{"compound": "CsAgAsCl6", "space_group": "C2", "method": "r2SCAN", "average volume per atom [Å3/atom]": 34}
{"compound": "Ti3V3Al2C4", "space_group": "P-3m1", "method": "PBEsol", "lowest optical phonon frequency at Γ (imaginary shown as negative) [cm⁻¹]": 80.80, "phonon-limited basal-plane resistivity at 300 K [μΩ cm]": 14.62, "phonon contribution to the c-axis resistivity at 300 K [μΩ cm]": 139.6, "electron-phonon coupling strength λ": 0.177, "conduction-electron mean free path at 300 K [nm]": 11.51}
{"compound": "NiCoO2", "space_group": "R-3m", "system": "biaxial ε∥ = +3.6%, (0001) plane", "method": "MACE-MPA-0 (machine-learned potential)", "lowest optical phonon frequency at Γ (imaginary shown as negative) [cm⁻¹]": 129.3}
{"compound": "Cs2NiBr5", "space_group": "I4mm", "method": "r2SCAN", "electron band mass [mₑ]": 2.25}
{"compound": "ZrTiC2", "space_group": "P-3m1", "system": "in the ZrTiN2 lattice", "method": "PBEsol", "electron-phonon resistivity at 300 K [μΩ cm]": 23}
{"compound": "CdI2-type silicon(IV) sulfide", "space_group": "P-3m1", "method": "r2SCAN+D3(BJ)", "remark": "doubtful: two programs disagree under rev-vdW-DF2", "c-axis phonon thermal conductivity κph at T = 300 K [W m⁻¹ K⁻¹]": 2.720}
{"compound": "TiAl3-type Pd3In", "space_group": "I4/mmm", "system": "biaxial ε∥ = +2%, (110) plane", "method": "r2SCAN", "calculated electronic band gap [eV]": 0.0}
{"compound": "ScIn5N6", "space_group": "P3m1", "method": "TPSS", "remark": "doubtful: the gap is so narrow that the bands may be inverted", "harmonic mean of the directional hole effective masses [mₑ]": 0.164}
{"compound": "LaAuGa6", "space_group": "P4/mmm", "method": "HSE03", "calculated electronic band gap [eV]": 0.0}
{"compound": "Ba2SH2", "space_group": "P-3m1", "method": "AM05", "harmonic mean of the directional hole effective masses [mₑ]": 0.673}
{"compound": "ZrSe2I2", "space_group": "C2/m", "method": "HSE06+D3", "lowest optical phonon frequency at Γ (imaginary shown as negative) [cm⁻¹]": 42.91}
{"compound": "CuAlSeS", "space_group": "Cm", "method": "PBEsol", "average volume per atom [Å3/atom]": 20}
{"compound": "TaNb3Se2", "space_group": "P4mm", "method": "LDA", "D(E) averaged from about 0.4 eV below to about 0.4 eV above EF [states/eV per atom]": 0.605}
{"compound": "AlB3N4", "space_group": "P-4m2", "system": "at 3 gigapascals", "method": "HSE06", "calculated direct band gap [eV]": 4.910}
{"compound": "TaWIr6", "space_group": "P-6m2", "method": "HSE06", "average volume per atom [Å3/atom]": 14}
{"compound": "CaRhSn", "space_group": "P4/nmm", "method": "MACE-MPA-0 (machine-learned potential)", "average volume per atom [Å3/atom]": 24}